Simulation summary

CsKCa2Sb2 (No. 99)
functional: r2SCAN+rVV10
highest phonon frequency: 234 cm-1
highest longitudinal phonon frequency at gamma: 204 cm-1
mean phonon frequency: 105 cm-1
Debye temperature of the mean phonon frequency: 202 K
widest phonon gap: 15 cm-1
zero point energy: 19.6 meV/atom

ScCuSi (No. 189)
functional: DFT-r2SCAN
highest phonon frequency: 396 cm-1
mean phonon frequency: 224 cm-1
Debye temperature of the mean phonon frequency: 429 K
widest phonon gap: 0 cm-1
zero point energy: 41.6 meV/atom
isochoric specific heat at 298 K: 0.492 J/(g K)

LuBi2O4Cl (No. 123)
functional: DFT-r2SCAN
highest phonon frequency: 604 cm-1
highest longitudinal phonon frequency at gamma: 560 cm-1
mean phonon frequency: 260 cm-1
Debye temperature of the mean phonon frequency: 499 K
widest phonon gap: 0 cm-1
zero point energy: 48.4 meV/atom

Ru2Al3 (No. 139)
functional: DFT-r2SCAN
highest phonon frequency: 432 cm-1
mean phonon frequency: 261 cm-1
Debye temperature of the mean phonon frequency: 500 K
widest phonon gap: 23 cm-1
zero point energy: 48.5 meV/atom
isochoric specific heat at 298 K: 0.382 J/(g K)

Cs3AgF7 (No. 127)
functional: DFT-r2SCAN
remark: has imaginary modes; may be too low, without LO-TO splitting
highest phonon frequency: 617 cm-1

InGaO2 (No. 166)
functional: DFT-r2SCAN
remark: may be too low, without LO-TO splitting
highest phonon frequency: 656 cm-1

BaMg3Sn2 (No. 12)
functional: DFT-r2SCAN
remark: may be too low, without LO-TO splitting
highest phonon frequency: 291 cm-1

NaPb2LaS4 (No. 139)
functional: r2SCAN+rVV10
highest phonon frequency: 290 cm-1
highest longitudinal phonon frequency at gamma: 273 cm-1
mean phonon frequency: 137 cm-1
Debye temperature of the mean phonon frequency: 263 K
widest phonon gap: 0 cm-1
zero point energy: 25.5 meV/atom

BaZnPF (No. 129)
functional: DFT-r2SCAN
highest phonon frequency: 366 cm-1
highest longitudinal phonon frequency at gamma: 366 cm-1
mean phonon frequency: 175 cm-1
Debye temperature of the mean phonon frequency: 336 K
widest phonon gap: 28 cm-1
zero point energy: 32.6 meV/atom

Ba3Tm4O9 (No. 155)
functional: DFT-r2SCAN
highest phonon frequency: 694 cm-1
highest longitudinal phonon frequency at gamma: 694 cm-1
mean phonon frequency: 255 cm-1
Debye temperature of the mean phonon frequency: 490 K
widest phonon gap: 0 cm-1
zero point energy: 47.5 meV/atom

BaBiO(AsO4) (No. 2)
functional: DFT-r2SCAN
highest phonon frequency: 871 cm-1
highest longitudinal phonon frequency at gamma: 871 cm-1
mean phonon frequency: 324 cm-1
Debye temperature of the mean phonon frequency: 621 K
widest phonon gap: 138 cm-1
zero point energy: 60.2 meV/atom

Mg2CdSeS2 (No. 36)
functional: r2SCAN+rVV10
highest phonon frequency: 402 cm-1
highest longitudinal phonon frequency at gamma: 402 cm-1
mean phonon frequency: 207 cm-1
Debye temperature of the mean phonon frequency: 396 K
widest phonon gap: 8 cm-1
zero point energy: 38.4 meV/atom

Sb2TeS2 (No. 12)
functional: r2SCAN+rVV10
highest phonon frequency: 322 cm-1
highest longitudinal phonon frequency at gamma: 321 cm-1

K2Fe(SO4)F3 (No. 60)
functional: r2SCAN+U
highest phonon frequency: 1265 cm-1
highest longitudinal phonon frequency at gamma: 1265 cm-1
mean phonon frequency: 365 cm-1
Debye temperature of the mean phonon frequency: 699 K
widest phonon gap: 294 cm-1
zero point energy: 67.8 meV/atom

Sr2CrN3 (No. 2)
functional: DFT-r2SCAN
highest phonon frequency: 899 cm-1
highest longitudinal phonon frequency at gamma: 898 cm-1
mean phonon frequency: 342 cm-1
Debye temperature of the mean phonon frequency: 656 K
widest phonon gap: 129 cm-1
zero point energy: 63.6 meV/atom

ZrSe3 (No. 11)
functional: r2SCAN+rVV10
highest phonon frequency: 315 cm-1
highest longitudinal phonon frequency at gamma: 306 cm-1
mean phonon frequency: 156 cm-1
Debye temperature of the mean phonon frequency: 298 K
widest phonon gap: 39 cm-1
zero point energy: 28.9 meV/atom